At the transition-state theory on r2SCAN+rVV10 level, the reaction GeH4(g) → GeH3* + H* (dissociative adsorption) at the two atoms of one dimer (bare Ge and bare Ge) on clean Si(001)-(2×1) with a top layer of Ge (slab model with a 2.36 nm² lateral cell) (remark: this method missed its lab check on barriers) shows a log10 of the rate coefficient in s⁻¹ for crossing the barrier out of the adsorbed state at 800 °C of 9.3 and a log10 of the rate coefficient in s⁻¹ for crossing the barrier out of the adsorbed state at 1000 °C of 9.7.
At the transition-state theory on HSE06-D3(BJ)//r2SCAN+rVV10 level, the reaction GaCH3* → Ga* + CH3* (decomposition of an adsorbed fragment; the group's CH3 moves to a surface Si atom that is two bonds from its site) bridging the two atoms of one dimer (Si and Si) on otherwise clean Si(001)-2×1 (2.36 nm² cell) (remark: r2SCAN+rVV10 missed its lab check on barriers; the surface rearranged as it relaxed) shows a lg(k/s⁻¹), path start → TS, at 400 °C of 5.2, a lg(k/s⁻¹), path start → TS, at 600 °C of 6.8, a lg(k/s⁻¹), path start → TS, at 800 °C of 7.9 and a lg(k/s⁻¹), path start → TS, at 1000 °C of 8.6.